1. h-BN, B on the N site, at the measured lattice, charge +1, spin 1/2, about C1 symmetry, nucleus: N with 3 B at 1.44 to 1.47 Å, 2.56 Å from the atom with the most spin: HSE06 (remark: the state is in doubt) isotropic ¹⁴N hyperfine coupling a 14.5 MHz, axial ¹⁴N hyperfine coupling b (A∥ = a + 2b) 3.54 MHz, quadrupole coupling eQVzz/h of ¹⁴N -0.33 MHz, field-gradient asymmetry η 0.47, net spin on the atom (in its Voronoi cell) 0.056 electrons, net s spin on the atom (in its PAW sphere) 0.005 electrons
2. wurtzite AlN in P63mc, C on N's site next to Mg on Al's site, charge 0, spin 1, about Cs symmetry, nucleus: N with 4 Al at 1.87 to 1.92 Å, 3.11 Å from the atom with the most spin, mean of 2 alike: HSE06 (remark: the ground state is unsure) isotropic ¹⁴N hyperfine coupling a 2.02 MHz, axial ¹⁴N hyperfine coupling b (A∥ = a + 2b) 1.82 MHz, quadrupole coupling eQVzz/h of ¹⁴N 0.44 MHz, field-gradient asymmetry η 0.75, net spin on the atom (in its Voronoi cell) 0.061 electrons, net s spin on the atom (in its PAW sphere) 0.002 electrons
3. β-Si3N4, Ge incorporated on the Si sublattice complexed with Ge incorporated on the Si sublattice, charge -1, spin 1/2, about C1 symmetry, nucleus: N with 2 Si at 1.66 to 1.69 Å and 1 Ge at 1.93 Å, 1.93 Å from the atom with the most spin: HSE06 (remark: this charge is never the stable one) isotropic ¹⁴N hyperfine coupling a 89.7 MHz, axial ¹⁴N hyperfine coupling b (A∥ = a + 2b) 7.28 MHz, quadrupole coupling eQVzz/h of ¹⁴N -1.86 MHz, field-gradient asymmetry η 0.25, net spin on the atom (in its Voronoi cell) 0.168 electrons, net s spin on the atom (in its PAW sphere) 0.029 electrons
4. GaN, Be incorporated on the Ga sublattice, charge 0, spin 1/2, about C3v symmetry, nucleus: N with 3 Ga at 1.94 Å, with the most spin: HSE06 isotropic ¹⁴N hyperfine coupling a 30.4 MHz, axial ¹⁴N hyperfine coupling b (A∥ = a + 2b) 36.6 MHz, quadrupole coupling eQVzz/h of ¹⁴N 4.53 MHz, field-gradient asymmetry η 0.00, net spin on the atom (in its Voronoi cell) 0.798 electrons, net s spin on the atom (in its PAW sphere) 0.021 electrons